* V_O+H near the SiO2/Si0.75Ge0.25(001) interface, with the Si0.75Ge0.25 strained to Si, 1.8 Å into the a-SiO2 from interface 1: TASK (remark: one site in one model; its depth differs with its charge; the same calculation in HSE06 missed its lab check) transition level above valence band of Si0.75Ge0.25 (+1/0) 0.21 eV, transition level above valence band of Si0.75Ge0.25 (0/-1) 0.63 eV